Simulation summary

## H-atom loss on electron ionization of gaseous GaH2(NH3) (products: GaH(NH3)⁺ + H + 2 e⁻)
PBE0-D3(BJ)//ωB97X-D3(BJ) results
remark: not checked against measurements
thermochemical threshold at 0 K: 8.87 eV

## gas-phase dissociative electron attachment e⁻ + SbCl2(NMe2) → SbCl(NMe2) + Cl⁻
B2GP-PLYP-D3(BJ)//ωB97X-D3(BJ) results
remark: not checked against measurements
thermochemical threshold at 0 K: -0.04 eV

## electron-induced heterolytic cleavage ZrBr4 → ZrBr3⁺ + Br⁻ in the gas phase
CCSD(T)//ωB97X-D3(BJ) results
remark: not checked against measurements
thermochemical threshold at 0 K: 8.63 eV

## dissociative attachment process e + PtOBr2 → O⁻ + PtBr2 in the gas phase
r2SCAN-D4//ωB97X-D3(BJ) results
remark: not checked against measurements; a ground state's spin is unsure
thermochemical threshold at 0 K: 1.50 eV

## gas-phase dissociative electron attachment e⁻ + phenol → C6H5O⁻ (SMILES Oc1[c]cccc1) + H
ωB97M-V//ωB97X-D3(BJ) results
remark: not checked against measurements
thermochemical threshold at 0 K: 3.11 eV

## gas-phase ion-pair formation e⁻ + W(iPr)F5 → WF5⁻ + iPr⁺ + e⁻
B2GP-PLYP-D3(BJ)//ωB97X-D3(BJ) results
remark: not checked against measurements
thermochemical threshold at 0 K: 7.00 eV

## dissociative attachment process e + SO2Br → Br⁻ + SO2 in the gas phase
B2GP-PLYP-D3(BJ)//ωB97X-D3(BJ) results
remark: not checked against measurements
thermochemical threshold at 0 K: -3.26 eV

## the gas-phase dissociative electron attachment e⁻ + ZrF4(NMe3) → ZrF3(NMe3) + F⁻
B2GP-PLYP-D3(BJ)//ωB97X-D3(BJ) results
remark: not checked against measurements
thermochemical threshold at 0 K: 3.44 eV

## the gas-phase dissociative electron attachment e⁻ + SiHMe(OEt) → SiH(OEt)⁻ + CH3
PBE0-D3(BJ)//ωB97X-D3(BJ) results
remark: not checked against measurements
thermochemical threshold at 0 K: 1.89 eV

## gas-phase ion-pair formation e⁻ + ZrCl4(thf) → ZrCl4⁻ + THF⁺ + e⁻, thf: tetrahydrofuran
B2GP-PLYP-D3(BJ)//ωB97X-D3(BJ) results
remark: not checked against measurements
thermochemical threshold at 0 K: 8.83 eV

## H-atom loss on electron ionization of gaseous ZrH2Cl2 (products: ZrHCl2⁺ + H + 2 e⁻)
PBE0-D3(BJ)//ωB97X-D3(BJ) results
remark: not checked against measurements
thermochemical threshold at 0 K: 10.48 eV

## the gas-phase dissociative ionization e⁻ + Si(vinyl)2 → Si(vinyl) + C2H3⁺ + 2 e⁻
B2GP-PLYP-D3(BJ)//ωB97X-D3(BJ) results
remark: not checked against measurements
thermochemical threshold at 0 K: 12.24 eV

## the gas-phase dissociative electron attachment e⁻ + BH2(SMe) → BH(SMe)⁻ + H
ωB97M-V//ωB97X-D3(BJ) results
remark: not checked against measurements
thermochemical threshold at 0 K: 3.74 eV

## gas-phase dissociative ionization e⁻ + nPrCOOH → CH2C(O)OH⁺ (rearranged) + C2H5 + 2 e⁻, parent molecule: butyric acid
B2GP-PLYP-D3(BJ)//ωB97X-D3(BJ) results
remark: this method's mean absolute error is over its lab check's limit
thermochemical threshold at 0 K: 11.69 eV

## production of NCO⁻ plus NbF4 by dissociative attachment of a free electron to vapor-phase NbF4(NCO)
r2SCAN-D4//ωB97X-D3(BJ) results
remark: not checked against measurements
thermochemical threshold at 0 K: 0.63 eV

## dissociative ionization of gaseous CH2NH2 into NH2CH + H⁺ + 2 e⁻ by electron impact, parent molecule: aminomethyl radical
CCSD(T)//ωB97X-D3(BJ) results
remark: not checked against measurements
thermochemical threshold at 0 K: 16.69 eV

## dissociative ionization of gaseous Si(O)H into SiH + O⁺ + 2 e⁻ by electron impact
ωB97M-V//ωB97X-D3(BJ) results
remark: not checked against measurements
thermochemical threshold at 0 K: 19.76 eV

## dissociative electron attachment to gas-phase CHI2 yielding CI2⁻ + H
ωB97M-V//ωB97X-D3(BJ) results
remark: not checked against measurements
thermochemical threshold at 0 K: 1.72 eV

## gas-phase ion-pair formation e⁻ + MoCl3(NEtMe) → MoCl2(NEtMe)⁺ (rearranged) + Cl⁻ + e⁻
PBE0-D3(BJ)//ωB97X-D3(BJ) results
remark: not checked against measurements
thermochemical threshold at 0 K: 7.47 eV

## electron-induced fragmentation of gas-phase RhI into I⁺, a neutral rhodium atom and 2 outgoing electrons
B2GP-PLYP-D3(BJ)//ωB97X-D3(BJ) results
remark: not checked against measurements; includes a large, rough spin-orbit shift; a ground state's spin is unsure; an atom's spin-orbit lowering may be too small
thermochemical threshold at 0 K: 12.91 eV

## gas-phase dissociative ionization e⁻ + ZrF4(PMe3) → ZrF3(PMe3) + F⁺ + 2 e⁻
PBE0-D3(BJ)//ωB97X-D3(BJ) results
remark: not checked against measurements
thermochemical threshold at 0 K: 23.93 eV

## the gas-phase dissociative ionization e⁻ + InBr3(CO) → InBr3 + CO⁺ + 2 e⁻
r2SCAN-D4//ωB97X-D3(BJ) results
remark: not checked against measurements
thermochemical threshold at 0 K: 14.16 eV

## dissociative electron attachment to gas-phase HfCl3(OCH2CF3) producing HfCl3⁻ and OCH2CF3
B2GP-PLYP-D3(BJ)//ωB97X-D3(BJ) results
remark: not checked against measurements
thermochemical threshold at 0 K: 4.17 eV

## the gas-phase ion-pair formation e⁻ + WF6(SMe2) → WF5(SMe2)⁺ + F⁻ + e⁻
B2GP-PLYP-D3(BJ)//ωB97X-D3(BJ) results
remark: not checked against measurements
thermochemical threshold at 0 K: 8.34 eV